Calculated properties

According to OFR2, trigonal CoPt2Cu2 [#164] (uniaxial strain ∥ [0001]: +2.4%, transverse dimensions constant) has a density of states within about 0.2 eV of the Fermi level of 0.767 states/eV per atom, a spin polarisation near the Fermi level of -52.64 % and a largest spin moment on one atom of 1.934 μB.
According to optB88-vdW+SOC, orthorhombic Al4Ir3RhCo2 [#38] has a density of states within about 0.2 eV of the Fermi level of 0.656 states/eV per atom.